Simulation summary

formula; space group; case; method; remark; isotropic hyperfine parameter a(⁶⁹Ga) [MHz]; ⁶⁹Ga anisotropic hyperfine parameter b (A∥ = a + 2b) [MHz]
wurtzite GaN; P63mc; Fe on Ga's site next to a vacancy of N, charge 0, spin 2, about Cs symmetry, nucleus: Ga with 4 N at 1.92 to 1.96 Å, 3.16 Å from the atom with the most spin, mean of 4 alike; HSE06; the isotropic part lacks core polarization; 9.31; 0.83